## HfPtSi (Pnma), In(Si) defect, 1 in 8
DFT (PBE) results
calculated gap between filled and empty levels: 0.000 eV

## W3MoSe6Te2 (P-6m2), W(Se)⁰ defect (site 1 of 3), 36-atom cell
rev-vdW-DF2 results
remark: doubtful: the moment doesn't fit the electron count, so bands are partly filled on this k-mesh
calculated gap between filled and empty levels: 0.000 eV

## Ge6STe5 (P1), C(Ge) defect (site 4 of 6), 1 in 12
AM05 results
calculated gap between filled and empty levels: 0.156 eV

## Si2GeSn (P3m1), V(Si)⁰ defect (next to 1 Ge and 3 Sn), 36-atom cell
DFT (r2SCAN) results
calculated gap between filled and empty levels: 0.000 eV

## AlBNAs (Cm), under -1.5% of biaxial strain in the (10-10) plane (on the ordered crystal's own axes)
DFT (PBE) results
calculated gap between filled and empty levels: 0.135 eV

## GaAlSb2 (P3m1), Zn(Al) defect, 11.1% Zn
DFT (PBE) results
calculated gap between filled and empty levels: 0.000 eV

## Ga4Al2As5Sb (P3m1)
WC results
calculated gap between filled and empty levels: 0.000 eV

## Ge4SSeTe2 (Pm), V(Ge)⁰ defect (next to 1 Se and 2 Te), 32-atom cell
rVV10 results
calculated gap between filled and empty levels: 0.000 eV

## In3AlNP3 (Amm2), V(In)⁰ defect (next to 2 N and 2 P), 32-atom cell
hybrid DFT (HSE06) results
remark: doubtful: the moment doesn't fit the electron count, so bands are partly filled on this k-mesh
calculated gap between filled and empty levels: 0.000 eV
net spin moment of the cell: 2 μB
largest spin moment on one atom: 0.685 μB

## Ge11Si3 (Cm), Al(Si) defect (site 2 of 3), 1 in 9
DFT (PBE) results
calculated gap between filled and empty levels: 0.000 eV

## Ga4Al2N3P3 (P3m1), Cd(Ga) defect (site 1 of 4), 1 in 12
PBE+D3(BJ) results
calculated gap between filled and empty levels: 0.000 eV

## Cs2PdBr4 (P4/mmm)
HSE06@PBE results
calculated gap between filled and empty levels: 2.876 eV